{"compound": "one F atom on suspended 1H-WS₂ monolayer with a closest-spaced top–bottom pair of S vacancies", "system": "transition-state structure for through-plane transport", "method": "r²SCAN+rVV10", "remark": "bonds of the sheet break open", "absolute height relative to the sheet midplane [Å]": 0.00, "net atomic charge of F from Bader analysis [e]": -0.79, "m_F within the PAW augmentation sphere [μ_B]": 0.02, "shortest distance between the guest F and the W atoms of the sheet [Å]": 2.10, "largest atomic shift in the 2D host lattice [Å]": 0.47, "host-sheet strain energy E_strain [eV]": 3.17}
{"compound": "one Ga atom on free-standing monolayer 1T-HfSe2 with two Se vacancies, one in each face and as close as they can be", "system": "at the transition state for passing through", "method": "r²SCAN+rVV10", "d_⊥ from the sheet mid-plane [Å]": 0.02, "net atomic charge of Ga from Bader analysis [e]": -0.46, "nearest-neighbor Ga–Hf distance [Å]": 2.58, "energy required to deform the sheet [eV]": 0.73}
{"compound": "one B atom on free-standing monolayer h-BN with a four-atom hole (one N and its three neighbours) whose 6 rim atoms each carry one H", "system": "where it lands", "method": "r²SCAN+rVV10", "remark": "bonds of the sheet break open", "absolute height relative to the sheet midplane [Å]": 1.22, "net atomic charge of B from Bader analysis [e]": 0.67, "m_B within the PAW augmentation sphere [μ_B]": 0.34, "shortest distance between the guest B and the N atoms of the sheet [Å]": 1.37, "shortest distance from the guest B to the sheet's B [Å]": 1.66, "largest atomic shift in the 2D host lattice [Å]": 2.60}
{"compound": "one Zr atom on free-standing monolayer 1T-PtSe2 with two Se vacancies, one in each face and as close as they can be", "system": "where it lands", "method": "r²SCAN+rVV10", "remark": "this method missed its lab check", "d_⊥ from the sheet mid-plane [Å]": 1.28}